Computed values

AM05 run on Ge2Si2C in Imm2, (100) surface, 5.4 Å film (remark: doubtful: it includes the strain energy of another functional's geometry) finished: surface energy γ = 1.13 J/m^2